Calculated properties

We ran TM on Cr1 Mo1 Ru6 (P-6m2) (+3% uniaxial strain along [11-20]) and found that its D(E) averaged from about 0.2 eV below to about 0.2 eV above EF is 1.099 states/eV per atom.

We ran r2SCAN meta-GGA on Fe1 In5 Pd4 (P4/mmm) and found that its D(E) averaged from about 0.2 eV below to about 0.2 eV above EF is 0.382 states/eV per atom, its spin polarization near the Fermi level is -24.84 % and its largest local magnetic moment (spin contribution) is 2.452 Bohr magnetons.

When LiZrPt2 (P4/mmm) (on the lattice of LiNbPt2) is calculated with WC, the D(E) averaged from about 0.2 eV below to about 0.2 eV above EF is 0.632 states/eV per atom.

When Ni3Ge4 (R-3m) (on the lattice of Ir3Ge4) is calculated with GGA-PBEsol, the D(E) averaged from about 0.2 eV below to about 0.2 eV above EF is 0.529 states/eV per atom.

We ran GGA-PBEsol on Au3 Bi1 In1 (P3m1) (+3% biaxial strain in the (0001) plane, other dimensions held) and found that its D(E) averaged from about 0.2 eV below to about 0.2 eV above EF is 0.355 states/eV per atom and its ⟨σ∥⟩ (tension positive) is 5.047 GPa.

When Ag1 Ni1 Pd6 (P4/mmm) (+0.5% uniaxial strain along [001]) is calculated with GGA-PBEsol, the D(E) averaged from about 0.2 eV below to about 0.2 eV above EF is 1.531 states/eV per atom, the spin polarization near the Fermi level is -40.17 %, the largest local magnetic moment (spin contribution) is 0.761 Bohr magnetons, the orbital moment of the most magnetic element is 0.096 Bohr magnetons, the elastic strain energy is 0.111 meV atom⁻¹ and the σ (uniaxial, tension positive) is 0.537 GPa.

When WTe2 (P63mc) (on the lattice of PtTe2) is calculated with rev-vdW-DF2 (remark: doubtful: the average over energy may be far from the value at the Fermi level itself, and can even change the other way), the D(E) averaged from about 0.2 eV below to about 0.2 eV above EF is 0.863 states/eV per atom.

When D022 NbPd3 (I4/mmm) (+1.5% biaxial strain in the (110) plane) is calculated with MS0, the D(E) averaged from about 0.2 eV below to about 0.2 eV above EF is 0.440 states/eV per atom and the mean Fermi speed is 4.666 10⁵ m/s.